## amorphous SiO$_2$ with 4.1 OH per 100 Å² of surface, FC6H4NH2 adsorbed, 1.45 nm² supercell
transition-state theory on r2SCAN+rVV10 results
remark: not checked against measurements; one patch of a glass that a learned potential made; the slab has a lower form
Arrhenius parameter E$_a$ of molecular desorption at 250 °C: 1.05 eV
log10 of the frequency factor for molecular desorption in s⁻¹ at 250 °C: 18.4
150 °C rate constant for desorption as the intact molecule, as log10(k/s⁻¹): 5.8
250 °C rate constant for desorption as the intact molecule, as log10(k/s⁻¹): 8.2
350 °C rate constant for desorption as the intact molecule, as log10(k/s⁻¹): 9.8
450 °C rate constant for desorption as the intact molecule, as log10(k/s⁻¹): 11.0

## Ru(0001), with a quarter layer of O in hcp hollows (2×2), tetrakis(ethylmethylamido)hafnium adsorbed, 1.01 nm² cell
transition-state theory on rev-vdW-DF2//r2SCAN+rVV10 results
remark: not checked against measurements; crowded by its periodic images
Arrhenius parameter E$_a$ of molecular desorption at 250 °C: 2.36 eV
150 °C rate constant for desorption as the intact molecule, as log10(k/s⁻¹): -4.7
250 °C rate constant for desorption as the intact molecule, as log10(k/s⁻¹): 0.7
350 °C rate constant for desorption as the intact molecule, as log10(k/s⁻¹): 4.3
450 °C rate constant for desorption as the intact molecule, as log10(k/s⁻¹): 6.9

## Si$_3$N$_4$ (amorphous, 4.3 F and 4.3 NH per nm² of surface), RuO4 adsorbed, 1.16 nm² supercell
transition-state theory on optB88-vdW//r2SCAN+rVV10 results
remark: not checked against measurements; one patch of a glass that a learned potential made; the slab has a lower form
Arrhenius parameter E$_a$ of molecular desorption at 250 °C: 0.51 eV
150 °C rate constant for desorption as the intact molecule, as log10(k/s⁻¹): 9.1
250 °C rate constant for desorption as the intact molecule, as log10(k/s⁻¹): 10.3
350 °C rate constant for desorption as the intact molecule, as log10(k/s⁻¹): 11.1
450 °C rate constant for desorption as the intact molecule, as log10(k/s⁻¹): 11.6

## amorphous InGaZnO4 with 6.9 OH per nm², butanethiol adsorbed, 1.16 nm² cell
transition-state theory on HSE06-D3(BJ)//r2SCAN+rVV10 results
remark: not checked against measurements; one patch of a glass that a learned potential made; the slab has a lower form
Arrhenius parameter E$_a$ of molecular desorption at 250 °C: 0.87 eV
150 °C rate constant for desorption as the intact molecule, as log10(k/s⁻¹): 7.6
250 °C rate constant for desorption as the intact molecule, as log10(k/s⁻¹): 9.6
350 °C rate constant for desorption as the intact molecule, as log10(k/s⁻¹): 11.0
450 °C rate constant for desorption as the intact molecule, as log10(k/s⁻¹): 11.9

## bare W(110) surface, pyrrole adsorbed, 1.13 nm² supercell
transition-state theory on r2SCAN+rVV10 results
Arrhenius parameter E$_a$ of molecular desorption at 250 °C: 2.72 eV
log10 of the frequency factor for molecular desorption in s⁻¹ at 250 °C: 18.7
150 °C rate constant for desorption as the intact molecule, as log10(k/s⁻¹): -13.8
250 °C rate constant for desorption as the intact molecule, as log10(k/s⁻¹): -7.6
350 °C rate constant for desorption as the intact molecule, as log10(k/s⁻¹): -3.4
450 °C rate constant for desorption as the intact molecule, as log10(k/s⁻¹): -0.4

## bare Pt(111) surface, HfCl4 adsorbed on a full inhibitor layer of (dimethylamino)trimethylsilane (bound by SiMe3(NMe2) → SiC5H14N* + ½ H2; 1.8 per nm²), less one molecule per cell,, 1.67 nm² supercell
transition-state theory on optB88-vdW//r2SCAN+rVV10 results
remark: not checked against measurements; with estimated vibrations
Arrhenius parameter E$_a$ of molecular desorption at 250 °C: 2.15 eV
150 °C rate constant for desorption as the intact molecule, as log10(k/s⁻¹): -8.5
250 °C rate constant for desorption as the intact molecule, as log10(k/s⁻¹): -3.5
350 °C rate constant for desorption as the intact molecule, as log10(k/s⁻¹): -0.2

## amorphous TiO2 with 4.1 OH per nm², tetrakis(dimethylamido)hafnium adsorbed on a full inhibitor layer of trimethoxy(propyl)silane (bound by Si(nPr)(OMe)3 + H* → SiC5H13O2* + CH4O; 2.0 per nm²), 1.46 nm² cell
transition-state theory on rev-vdW-DF2//r2SCAN+rVV10 results
remark: not checked against measurements; one patch of a glass that a learned potential made; with estimated vibrations
Arrhenius parameter E$_a$ of molecular desorption at 250 °C: 0.69 eV
150 °C rate constant for desorption as the intact molecule, as log10(k/s⁻¹): 10.9
250 °C rate constant for desorption as the intact molecule, as log10(k/s⁻¹): 12.5

## amorphous Al2O3 with 7.2 OH per nm², butyltrihydroxysilane adsorbed, 1.11 nm² cell
transition-state theory on r2SCAN+rVV10 results
remark: not checked against measurements; one patch of a glass that a learned potential made; the slab has a lower form
Arrhenius parameter E$_a$ of molecular desorption at 250 °C: 1.95 eV
log10 of the frequency factor for molecular desorption in s⁻¹ at 250 °C: 21.2
150 °C rate constant for desorption as the intact molecule, as log10(k/s⁻¹): -2.1
250 °C rate constant for desorption as the intact molecule, as log10(k/s⁻¹): 2.3
350 °C rate constant for desorption as the intact molecule, as log10(k/s⁻¹): 5.3
450 °C rate constant for desorption as the intact molecule, as log10(k/s⁻¹): 7.5

## bare Mo(110) surface, MoCl5 adsorbed on a full inhibitor layer of trimethoxy(propyl)silane (bound by Si(nPr)(OMe)3 → SiC5H13O2* + CH2O* + ½ H2; 2.0 per nm²), 1.54 nm² supercell
transition-state theory on r2SCAN+rVV10 results
remark: not checked against measurements; the adsorbed precursor is ionized, so this holds only at about one per cell; with estimated vibrations
Arrhenius parameter E$_a$ of molecular desorption at 400 °C: 2.07 eV
log10 of the frequency factor for molecular desorption in s⁻¹ at 400 °C: 16.8
250 °C rate constant for desorption as the intact molecule, as log10(k/s⁻¹): -3.1
400 °C rate constant for desorption as the intact molecule, as log10(k/s⁻¹): 1.4
550 °C rate constant for desorption as the intact molecule, as log10(k/s⁻¹): 4.2

## amorphous HfO$_2$ with 6.7 OH per 100 Å² of surface, MoCl5 adsorbed on a full inhibitor layer of acetic acid (bound by AcOH + OH* → C2H3O2* + H2O; 6.7 per nm²), less one molecule per cell,, 1.19 nm² supercell
transition-state theory on r2SCAN+rVV10 results
remark: not checked against measurements; one patch of a glass that a learned potential made; with estimated vibrations
Arrhenius parameter E$_a$ of molecular desorption at 400 °C: 1.42 eV
log10 of the frequency factor for molecular desorption in s⁻¹ at 400 °C: 19.1
250 °C rate constant for desorption as the intact molecule, as log10(k/s⁻¹): 5.3
400 °C rate constant for desorption as the intact molecule, as log10(k/s⁻¹): 8.4
550 °C rate constant for desorption as the intact molecule, as log10(k/s⁻¹): 10.3

## amorphous MoO$_3$ with 4.1 OH/nm² (model of the native oxide on Mo), tetrakis(dimethylamido)hafnium adsorbed on a full inhibitor layer of aniline (bound by aniline + OH* → C6H6N* + H2O; 2.7 per nm²), 1.46 nm² supercell
transition-state theory on HSE06-D3(BJ)//r2SCAN+rVV10 results
remark: not checked against measurements; one patch of a glass that a learned potential made; with estimated vibrations
Arrhenius parameter E$_a$ of molecular desorption at 250 °C: 1.84 eV
150 °C rate constant for desorption as the intact molecule, as log10(k/s⁻¹): -1.5
250 °C rate constant for desorption as the intact molecule, as log10(k/s⁻¹): 2.7
350 °C rate constant for desorption as the intact molecule, as log10(k/s⁻¹): 5.5

## Cu$_2$O(100) with 5.6 bridging OH per 100 Å² (model for the native oxide on copper), dicarbonyl(cyclopentadienyl)cobalt adsorbed, 1.43 nm² supercell
transition-state theory on optB88-vdW//r2SCAN+rVV10 results
remark: not checked against measurements
Arrhenius parameter E$_a$ of molecular desorption at 250 °C: 0.72 eV
150 °C rate constant for desorption as the intact molecule, as log10(k/s⁻¹): 8.5
250 °C rate constant for desorption as the intact molecule, as log10(k/s⁻¹): 10.2
350 °C rate constant for desorption as the intact molecule, as log10(k/s⁻¹): 11.3
450 °C rate constant for desorption as the intact molecule, as log10(k/s⁻¹): 12.1